First-principles data

[HISS] (001) silicon with a Si₄O₅N₂ overlayer, Si dangling bond (backed by three Si, a model of the Pb1 centre) with added SH near the interface, d_int = 1.1 Å (in Si, from interface #2) (remark: one site in one model; the site was built around H, so may be tight; a lower structure may be missing; not checked against measurements): binding energy with respect to a gas-phase SH radical, positive when bound, with charge q = +1 before and after = 1.05 eV, binding energy with respect to a gas-phase SH radical, positive when bound, with charge q = 0 before and after = 1.45 eV, binding energy (positive if bound) relative to a free SH radical (Fermi level at the VBM of Si) = 1.23 eV, binding energy (positive if bound) relative to a free SH radical (Fermi level at mid-gap of Si) = 1.45 eV, binding energy (positive if bound) relative to a free SH radical (Fermi level at the CBM of Si) = 1.45 eV
[hybrid DFT (HSE06)] an O vacancy with added SH near the interface of amorphous SiO2 on amorphous InGaZnO4 (model 2), 1.2 Å into the amorphous InGaZnO4 from interface 1 (remark: one site in one model; the passivant doesn't stay bonded at the defect; includes a wider rearrangement of the stack; not checked against measurements): binding energy with respect to a gas-phase SH radical, positive when bound, with charge q = +1 before and after = 4.61 eV
[HISS] SiO2 on Si(001) (model 3), Si dangling bond (backed by three Si, a centre of the Pb family) with added SH near the interface, 0.9 Å into the Si from interface 1 (remark: one site in one model; the site was built around H, so may be tight; a lower structure may be missing; not checked against measurements): binding energy with respect to a gas-phase SH radical, positive when bound, with charge q = 0 before and after = 2.93 eV, binding energy (positive if bound) relative to a free SH radical (Fermi level at the VBM of Si) = 2.86 eV, binding energy (positive if bound) relative to a free SH radical (Fermi level at mid-gap of Si) = 2.93 eV, binding energy (positive if bound) relative to a free SH radical (Fermi level at the CBM of Si) = 2.72 eV
[hybrid DFT (HSE06)] V_O with SH added, near the amorphous Al₂O₃/amorphous InGaZnO₄ interface, within non-crystalline Al₂O₃, 0.6 Å from interface no. 1 (remark: one site in one model; a lower structure may be missing; the passivant doesn't stay bonded at the defect; includes a wider rearrangement of the stack; not checked against measurements): BE w.r.t. free SH radical (E_F at amorphous InGaZnO₄ CB minimum, positive = bound) = 0.98 eV
[HISS] C dangling bond (backed by three Si) with added SH near the interface of SiO2 on the polar faces of 4H-SiC, at a depth of 0.9 Å in 4H-SiC, measured from interface 2 between its C face (000-1) and SiO₂ (remark: one site in one model; the site was built around H, so may be tight; a lower structure may be missing; not checked against measurements): binding energy with respect to a gas-phase SH radical, positive when bound, with charge q = +1 before and after = 2.35 eV, binding energy with respect to a gas-phase SH radical, positive when bound, with charge q = 0 before and after = 1.68 eV, binding energy (positive if bound) relative to a free SH radical (Fermi level at the VBM of 4H-SiC) = 2.25 eV, binding energy (positive if bound) relative to a free SH radical (Fermi level at mid-gap of 4H-SiC) = 1.68 eV, binding energy (positive if bound) relative to a free SH radical (Fermi level at the CBM of 4H-SiC) = 0.28 eV